Cs2GeSe4 (P-1) by DD-RSH-CAM → theoretical largest Eg near the Fermi energy 3.544 eV, theoretical energy gap between occupied and unoccupied states 3.544 eV
americium(III) oxychloride (P4/nmm), neutral vacant O site (Va_O), 24-atom supercell by LDA+U (remark: doubtful) → electronic density of states near the Fermi level (within about 0.4 eV) 0.305 states/eV per atom, near-EF spin polarization 99.99 %
Ti3C2Si (P63/mmc), Be substituting for Si, 1 in 8 by SCAN+rVV10 → electronic density of states near the Fermi level (within about 0.4 eV) 0.286 states/eV per atom
NbTi4N4 (I4/m), neutral Ti on the Nb site (Ti_Nb), 36-atom supercell by r2SCAN+SOC → electronic density of states near the Fermi level (within about 0.4 eV) 0.447 states/eV per atom
Pb2RuKO6 (010) surface (P21/c), slab thickness = 6.3 Å by DFT (PBEsol) → work function 4.99 eV
Nb2Rh (I4/mcm), (100) surface, 9.3 Å film by r2SCAN+SOC → work function 3.84 eV
ordered Ga0.875Al0.125As (Cmm2), Ge atom occupying an As lattice site (Ge_As) (site 1 of 4), 1 of 16 replaced by HSE06 hybrid DFT → theoretical largest Eg near the Fermi energy 1.330 eV, theoretical energy gap between occupied and unoccupied states 0.000 eV
zeta-V4C3 (11-20) surface, slab thickness = 4.3 Å by r2SCAN meta-GGA → work function 3.94 eV
ZnAg2F5 (110) surface (Cmcm), slab thickness = 8.0 Å by HISS → ionisation energy 7.95 eV
InSeS (P21/c), neutral H in an interstitial position (H_i), 24-atom supercell, referenced to the pure elements by DFT (PBEsol) → E_f 0.51 eV
TlAgI2 (100) surface (I4/mcm), slab thickness = 4.1 Å by r2SCAN meta-GGA → surface formation energy 0.15 J m⁻²
ZnNiPd2 (Fm-3m), neutral Ni on the Pd site (Ni_Pd), 32-atom supercell by r2SCAN+rVV10 (remark: doubtful: the cells may be in different spin or electronic states, so their differences needn't come from the stated change) → electronic density of states near the Fermi level (within about 0.4 eV) 0.645 states/eV per atom, near-EF spin polarization -63.72 %, total spin magnetic moment of the cell 7.784 μ_B, largest single-site spin moment (m_max) 0.942 μ_B
Ru7Sc4Ge6 (Im-3m), Mn atom occupying a Ru lattice site (Mn_Ru) (6-fold site), 1 of 14 replaced by r2SCAN+rVV10 → electronic density of states near the Fermi level (within about 0.4 eV) 0.667 states/eV per atom, near-EF spin polarization 3.86 %, largest single-site spin moment (m_max) 3.125 μ_B
SnSr2Sb2 (100) surface (P4/mbm), slab thickness = 4.1 Å by DFT-LDA (remark: doubtful: it includes the strain energy of another functional's geometry) → surface formation energy 0.68 J m⁻²
Zr5HfN5 (P-1) by TM → electronic density of states near the Fermi level (within about 0.4 eV) 0.383 states/eV per atom
Ga2Zr5HfO2 (Amm2) by SOGGA → theoretical band gap Eg 0.00 eV
PtY2N2 (I4/mmm), neutral native Pt interstitial (Pt_i), 25-atom supercell by r2SCAN meta-GGA → maximum atomic displacement in the host lattice 0.661 Å
La2W2O9 (P-1), K substituting for W (5-fold site), 1 in 4 by r2SCAN meta-GGA → cell parameter a 7.337 Å, unit cell dimension b 7.541 Å, c-axis length 7.287 Å, average distance from the dopant site to its 5 nearest neighbors 2.551 Å, relative change in volume per atom 5.763 %
CuBiO2 (C2/m) by DFT (PBEsol) → electron effective mass 0.32 m_e
AgRbBr3 (I4/m) by PET-OMat-S (machine-learned potential) → formation energy per atom -1.02 eV per atom
Pt3TeS2Se3 (Cm), neutral S on the Se site (S_Se) (site 3 of 3), 27-atom supercell, referenced to the pure elements by r2SCAN+D3(BJ) → E_f -0.10 eV
Ta2WMn (Pmma), (001) surface, 8.8 Å film by DFT (PBEsol) → work function 4.92 eV
CoRhMnSi (110) surface (F-43m), slab thickness = 8.1 Å by DFT (PBEsol) → electronic density of states near the Fermi level (within about 0.2 eV) 0.662 states/eV per atom, near-EF spin polarization 14.63 %, largest single-site spin moment (m_max) 3.698 μ_B
Ba4CuZn (P4/mmm) by r2SCAN meta-GGA → electronic density of states near the Fermi level (within about 0.2 eV) 1.065 states/eV per atom